Simulation summary

Sc6CSe2 [P21/c] by r2SCAN -> scandium 3d occupation number per atom 1.9, occupied Sc 3d band center relative to the Fermi level -1.74 eV, carbon 2p occupation number per atom 3.5, occupied C 2p band center relative to the Fermi level -2.72 eV, selenium 4p occupation number per atom 4.6, occupied Se 4p band center relative to the Fermi level -5.30 eV